First-principles data

La6InPb2 intermetallic (P-62m) was studied in r²SCAN+SOC, where its enthalpy of formation equals -0.59 eV atom⁻¹.